Q: What does HSE06 hybrid DFT give for an O vacancy with added NH near the interface of monoclinic HfO2(001) on amorphous SiO2 (6.2 Å into the amorphous SiO2 from interface 1) (remark: one site in one model; this method missed its lab check)?
A: The CTL (+1/0) relative to the m-HfO2 VBM is 0.72 eV.